Hf(NH)I* on Hf/N-terminated HfN(100) by RPBE//rev-vdW-DF2 (remark: the same calculation in rev-vdW-DF2 missed its lab check; the program warned about an electronic state) → energy of formation from Hf(s), HI(g), NH3(g) and H2(g) -2.45 eV
the gas-phase dissociative ionization e⁻ + SiH3(dmp) → SiH3⁺ + dmp + 2 e⁻, dmp: 3-dimethylaminopropyl by ωB97M-V//ωB97X-D3(BJ) (remark: not checked against measurements) → thermochemical threshold at 0 K 11.70 eV
Br in place of one Cu atom 2.1 Å below the Cu(111) surface by RPBE on rescaled rev-vdW-DF2 geometries (remark: the same calculation in rev-vdW-DF2 missed its lab check on pure metals) → formation energy of substitutional Br on the Cu site relative to HBr(g) − 1/2 H2(g) and Cu(s) 2.53 eV, segregation energy E_seg with respect to the same type of site at a depth of 4.1 Å (negative if this site is favoured) -0.15 eV
reaction Mo((CH3)3CN)2(C2H5)Cl* → Mo((CH3)3CN)2Cl* + C2H5* on Mo(110) by optB88-vdW//rev-vdW-DF2 (remark: this method puts whole depositions too far uphill; a bond is so stretched that an adsorbate may be little more than its pieces) → energy change of the surface reaction, each species adsorbed on its own -0.30 eV
3C-carborundum (F-43m), N at an interstitial site (N_{i}), in the energetically most favorable arrangement on its migration route by DFT (PBEsol) (remark: a rival form or path lies close; not checked against measurements) → Ω_rel at q = 0 11.2 Å³
RhAl (Pm-3m), interstitial N, another low site, N next to 2 Al and 4 Rh, 1.49 Å from the nearest ideal Al site by PBEsol on rescaled r2SCAN geometries (remark: not checked against measurements) → ΔE without ZPE vs. the lowest-energy r2SCAN site (N next to 2 Rh and 4 Al) 0.09 eV
amorphous Ga-Zn oxide (Ga:Zn = 1:1), Zn atom (bonded to 5 O; 2.84 Å from the defect) at interstitial H (charge +1; as a hydroxyl; nearest metals Ga at 2.3 Å, Zn at 2.3 Å, Ga at 2.4 Å, Ga at 2.6 Å and Zn at 2.8 Å) by DFT (r2SCAN) (remark: such values missed their lab check; a learned potential made the glass) → electric quadrupole interaction constant C_Q(⁶⁷Zn) 23.0 MHz, asymmetry ηQ of the quadrupole coupling tensor 0.25
wurtzite GaN (P63mc), interstitial O, net spin 1 μB at charge +1 and 0 μB at charge 0 by HISS + one-dimensional multiphonon theory with HSE06 coupling (remark: the same atoms are lower as another defect; from an extrapolated curve; such values missed their lab check badly, and real capture can be far faster) → hole trapping cross-section at 300 K, direct multiphonon mechanism, trap charge 0 before capture 3.6e-15 cm²
N solute at the Σ7(0001) twist GB in hcp Ru, interstitial occupancy, solute areal density of 2.26×10¹⁴ cm⁻² by r2SCAN + Landauer transport (remark: this method missed its lab check on pure metals' clean boundaries; the solute changed the boundary's structure; may not be converged) → ΔγGB (specific resistance change from the clean GB) -0.042 fΩ m², resistance-area product 0.586 fΩ m², average reflection probability R 49.7 %, area-normalised Landauer conductance, G/A 0.8485 ×10¹⁵ S/m²
amorphous In-Ga oxide (In:Ga = 1:5), O atom (bonded to 3 Ga; 2.41 Å from the defect) at an O vacancy holding one H (charge +1; as H on metal; the missing O was bonded to 3 Ga; nearest metals Ga at 1.8 Å, Ga at 2.2 Å, Ga at 2.3 Å, Ga at 2.8 Å and Ga at 3.4 Å) by DFT (r2SCAN) (remark: such values missed their lab check; a learned potential made the glass) → electric quadrupole coupling constant C_Q of the O-17 nucleus 5.73 MHz, asymmetry ηQ of the quadrupole coupling tensor 0.60
amorphous InGaZnO4 capped with amorphous SiO2 (model no. 2), Si atom (bonded to 3 O at 1.61 to 1.62 Å and 1 N at 1.69 Å; bonded to the added N; 5.2 Å into the amorphous SiO2 from the interface) at an O vacancy with added NH (charge 0; 6.3 Å into the amorphous SiO2 from the interface) in a stack by r2SCAN ΔSCF on HSE06 geometries (remark: atoms' shifts narrowly missed their lab check; one small model of the interface; the frozen core made Si's shifts 12% too large in test molecules) → Si 2p core-level shift relative to the same atom in the defect-free structure -0.42 eV
SiCl2F2(ads) → SiCl2F(ads) + F(ads) on Si-terminated TaSi2(10-12) by RPBE//rev-vdW-DF2 (remark: the saddle is mainly another motion than the bond's breaking) → transition-state energy relative to the gas-phase reactant 1.06 eV
gaseous ZrClBr3, name: tribromochlorozirconium by ωB97X-D3(BJ) → Hirshfeld charge of the zirconium atom 0.53 e, Hirshfeld charge of the chlorine atom -0.15 e, Hirshfeld charge q(Br) per atom -0.12 e
Hf0.5Zr0.5O2 in the centrosymmetric, antipolar orthorhombic Pbca structure, εxx = εyy = +3% referred to the polar phase's (111) plane, this phase's own lowest-energy orientation, one SQS realization, Hf16Zr16O64 by DFT (LDA) (remark: not checked against measurements) → theoretical energy gap 3.8 eV
the bcc W(110) / about 10 Å of melt-quenched Ti3SiN4 / bcc W(110) junction, the lowest in energy of 3 small samples, listed from the bottom up, close-packed rows parallel by DFT (r2SCAN) (remark: a learned potential made the glass) → Bader charge of interlayer Ti, averaged over atoms 1.72 e, Bader charge of interlayer N, averaged over atoms -1.79 e, Bader charge of interlayer Si, averaged over atoms 1.22 e
O3* → O2* + O* on Rh(111) precovered with 6.0 O/nm², cell cross-section 1.01 nm^2 by optB88-vdW//rev-vdW-DF2 (remark: the same calculation in rev-vdW-DF2 missed its lab check on clean surfaces' barriers; an adsorbed state may be short-lived; it may split as it lands) → activation energy from the adsorbed reactant 0.02 eV
Nb- and N-doped o-ZrO2 (Pca2₁), Nb on 3.12% of cation sites and N on 1.56% of anion sites, zero stress, one Zr31NbO63N special quasirandom structure (SQS) by DFT (r2SCAN) (remark: not checked against measurements) → a lattice parameter 5.286 Å, b 5.066 Å, c lattice parameter 5.096 Å
1H-WS2 monolayer, free-standing, with two side-by-side S vacancies in the upper S plane and one Bi atom, at the top of the penetration barrier by r2SCAN+rVV10 → Δz from the sheet mid-plane (positive upward) -0.62 Å, net atomic charge of Bi from Bader analysis 0.64 e, μ_Bi (Hirshfeld) 0.07 Bohr magnetons, net spin moment 1 Bohr magnetons, nearest-neighbor Bi–S distance 2.45 Å, nearest-neighbor Bi–W distance 2.60 Å
gaseous SiH2(NMe2), name: (dimethylamido)dihydridosilicon by binary-encounter-Bethe (BEB) theory on Hartree-Fock orbitals with an ωB97M-V threshold (remark: not checked against measurements) → σ_ion (total, electron impact, 50 eV) 11.3 Å², σ_ion (total, electron impact, 70 eV) 11.8 Å², σ_ion (total, electron impact, 100 eV) 11.3 Å², σ_ion (total, electron impact, 200 eV) 8.78 Å², σ_ion (total, electron impact, 500 eV) 5.06 Å², σ_ion (total, electron impact, 1000 eV) 3.04 Å²
atomic F adsorbed on bare Si(111), with adatoms and rest atoms (2×2), at an adsorbate coverage of 0.65 per square nanometre by r2SCAN+rVV10 (remark: this method missed its lab check; the gap nearly closes, so it's sensitive to the cell and method) → electronic adsorption energy ΔE_ads, exothermic negative -5.58 eV, adsorption energy per half F2 molecule consumed, free F2 as reference -4.72 eV
reaction 13 AlH(CH3)2(g) + TiF4(g) → Al3Ti(s) + 6 Al(CH3)3(g) + 4 Al(CH3)2F(g) + 13/2 H2(g) by CCSD(T) with measured sublimation enthalpies and rev-vdW-DF2's formation energy of the solid → enthalpy change of the reaction at 298 K -8.10 eV
surface decomposition of MoOCl3* to MoCl3* + O* on the Si termination of tetragonal-phase MoSi2(112) by RPBE//rev-vdW-DF2 (remark: the saddle has no imaginary mode on a rigid slab; it probably has a faster way to split) → activation energy from the adsorbed reactant 0.45 eV, transition-state energy relative to the gas-phase reactant -0.97 eV
SiMe2(NMe2)2 adsorbed on bare amorphous InGaZnO4, undissociated, 0.86 molecules/nm² by ωB97M-V//r2SCAN+rVV10 (remark: not checked against measurements; one small patch, and a learned potential made the glass) → electronic adsorption energy ΔE_ads, exothermic negative -2.24 eV
non-crystalline In-Zn oxide of metal composition In:Zn = 1:2, O atom (bonded to 2 In and 2 Zn; 3.07 Å from the defect) at an O vacancy holding one H (charge -1; as H on metal; the missing O was bonded to 2 In and 2 Zn; nearest metals Zn at 1.9 Å, Zn at 2.0 Å, In at 2.2 Å, In at 2.4 Å and Zn at 3.3 Å) by HSE06 on r2SCAN geometries (remark: such values missed their lab check; a learned potential made the glass; it may ionize in a larger cell; metals trap two of the electrons, and in HSE06 such forms are almost never as stable as charge +1) → electric quadrupole coupling constant C_Q of the O-17 nucleus 2.02 MHz